tetragonal KAuO (No. 139) by r2SCAN+U -> formation energy -1.01 eV/atom
orthorhombic Bi3InO6 (No. 36) by HSE06 hybrid DFT -> formation energy -1.15 eV/atom
monoclinic AuGeSiP3 (No. 8) by HSE06 hybrid DFT -> formation energy -0.10 eV/atom
monoclinic Co3Ge4 (No. 12) by r2SCAN meta-GGA -> formation energy -0.02 eV/atom
monoclinic Zn4CoFe4Rh3O16 (No. 12) by HSE06 hybrid DFT -> formation energy -1.47 eV/atom
Na3CuI4 (Pmn21) by r2SCAN meta-GGA -> formation energy -1.08 eV/atom
tetragonal Pt5CdP (No. 123) by r2SCAN meta-GGA -> formation energy -0.41 eV/atom
orthorhombic KVMoO6 (No. 62) by r2SCAN meta-GGA -> formation energy -2.33 eV/atom
LiRuIn2 (Fm-3m) by r2SCAN meta-GGA -> formation energy -0.21 eV/atom
monoclinic Sc7In8TiSe16 (No. 12) by HSEsol -> formation energy -1.29 eV/atom
triclinic WHg7As16 (No. 1) by r2SCAN+rVV10 -> formation energy 0.20 eV/atom
tetragonal Ti7RuAl24 (No. 123) by r2SCAN meta-GGA -> formation energy -0.43 eV/atom
triclinic SrY2Si3O10 (No. 2) by r2SCAN+rVV10 -> formation energy -3.49 eV/atom
monoclinic LiHoO2 (No. 14) by r2SCAN meta-GGA -> formation energy -3.21 eV/atom
monoclinic SbTeSe (No. 12) by r2SCAN+D4 -> formation energy -0.15 eV/atom
monoclinic C4H10N2S (No. 14) by r2SCAN+rVV10 -> formation energy -0.19 eV/atom